DFT results

| crystal | symmetry | case | functional | remark | result |
|---|---|---|---|---|---|
| FeCo2Ni2 intermetallic | I4mm | - | PBEsol | - | energy of formation -0.01 eV per atom |
| Zr2VN2 | C2/m | - | PET-MAD-S 1.6 (machine-learned potential) | - | energy of formation -1.53 eV per atom |
| Sn5Ge7 | P-4m2 | Ga substituting for Ge (site 4 of 4), 1 in 14 | vdW-DF3-opt1 | - | density of states within about 0.4 eV of the Fermi level 0.163 states/eV per atom |
| AgNO3 | R-3c | Hg replacing Ag (Hg_{Ag}), on 1 of 6 sublattice sites | r²SCAN | - | lattice constant a 5.174 Å; lattice constant c 17.46 Å; mean distance from the doped site to its 6 nearest neighbours 2.616 Å; change in volume per atom 3.287 % |
| LaYBi intermetallic | P4/nmm | (100) surface, slab thickness = 4.6 Å | HSE06 | doubtful: it includes the strain energy of another functional's geometry | surface energy 0.90 J/m² |
| BaZnO2 | Pna21 | (100) surface, 6.3 Å film | r²SCAN | - | electron affinity 0.98 eV |
| Mg2LaPt2 intermetallic | I4/mmm | Co replacing Pt (Co_{Pt}), on 1 of 10 sublattice sites | r²SCAN | - | lattice constant a 4.125 Å; lattice constant c 12.32 Å; mean distance from the doped site to its 5 nearest neighbours 2.677 Å; change in volume per atom -0.788 % |
| ScTiNi intermetallic | Pnma | (001) surface, slab thickness = 11.0 Å | r²SCAN | - | surface energy 1.91 J/m² |
| TaNb2W3 intermetallic | P4/mmm | - | optB88-vdW | doubtful: it includes the strain energy of another functional's geometry | energy of formation -0.05 eV per atom |
| magnesium cadmium zinc selenide (MgCd2Zn2Se5) | R3m | neutral native Se interstitial (Se_{i}), 40-site supercell | DD-RSH-CAM | - | calculated widest gap near the Fermi level 2.507 eV; calculated gap between filled and empty levels 2.507 eV |
| ZnMgSi2O6 | C2/c | - | r²SCAN | doubtful | hole mass (harmonic mean over directions) 4.721 m_e |
| magnesium beryllium selenide (MgBe2Se3) | Cc | (010) surface, slab thickness = 17.3 Å | TASK | - | electron affinity 1.99 eV |
| Sr2Zn3Al5 intermetallic | P-4m2 | neutral antisite Al on the Zn sublattice (Al_{Zn}) (4-fold site), 30-atom supercell, referenced to the pure elements | MACE-MPA-0 (machine-learned potential) | - | defect formation energy -0.18 eV |
| SiN2 | Pa-3 | (001) surface, 6.7 Å film | r²SCAN | - | share of 589 nm light that the free film absorbs 0.000 %; share of 193 nm light that the free film absorbs 9.645 % |
| Cd3HgS2Se2 | R3m | (11-20) surface, 10.5 Å film | HSE12 | - | calculated smallest direct gap 2.213 eV |
| iron cobalt indium nitride (FeCo2InN) | P2/m | Cr replacing Co (Cr_{Co}), on 1 of 12 sublattice sites | PBEsol+DMFT | - | largest lasting moment of a d shell in the paramagnet 2.414 μB; largest instantaneous moment of a d shell 2.988 μB |
| calcium nickel silicide (CaNiSi2) | Cmcm | (001) surface, slab thickness = 7.8 Å | SevenNet-l3i5 (machine-learned potential) | - | surface energy 1.04 J/m² |
| Sc4Pd2AuGa intermetallic | R-3m | - | PBEsol | - | density of states within about 0.4 eV of the Fermi level 0.747 states/eV per atom |
| barium copper germanide (Ba2CuGe3) | Fmmm | - | HSE12s | - | density of states within about 0.4 eV of the Fermi level 0.237 states/eV per atom |
| cadmium mercury zinc sulfide (Cd3Hg2ZnS6) | P3m1 | P replacing S (P_{S}) (next to 4 Cd), on 1 of 18 sublattice sites | DD-r2SCANH | doubtful | calculated widest gap near the Fermi level 1.098 eV; net spin moment of the cell 0.000 μB; largest spin moment on one atom 0.068 μB |
| Sr2La2MgIn3 | R3m | - | PET-MAD-S 1.6 (machine-learned potential) | - | energy of formation -0.47 eV per atom |
| Ba6Ag5Ga intermetallic | C2/m | Zn replacing Ag (Zn_{Ag}) (site 3 of 3), on 1 of 10 sublattice sites | PBEsol | - | density of states within about 0.4 eV of the Fermi level 0.779 states/eV per atom |
| yttrium scandium indium nitride (Y2Sc3InN6) | Pm | - | optB86b-vdW | - | calculated widest gap near the Fermi level 0.455 eV; calculated gap between filled and empty levels 0.455 eV |
| uranium bismuth oxide (UBi2O6) | P-3m1 | (11-20) surface, slab thickness = 7.8 Å | HISS | - | calculated band gap 3.42 eV |